Calculated properties

Calculations on SrZnBeO3 (space group Cc) with DFT (r2SCAN) yield a density of 4.96 g/cm³, an energy above competing phases of 50 meV/atom and a cohesive energy of 5.09 eV/atom.

Calculations on NaMg8Hg22RuSe32 (space group Cmm2, No. 35) with r²SCAN+rVV10 yield a density of 6.72 g/cm³, an energy above competing phases of 85 meV/atom and a cohesive energy of 2.47 eV/atom.

Calculations on the (01-12) surface of CaSnF6 (space group R-3) (against: CdTe) with DFT (r2SCAN) yield a semilocal ionisation energy of 10.67 eV and a semilocal electron affinity of 3.98 eV.

With DFT (r2SCAN), we obtain for Ba2Ag2Te3 (space group R-3m, No. 166) a volume of 34.9 Å³ per atom.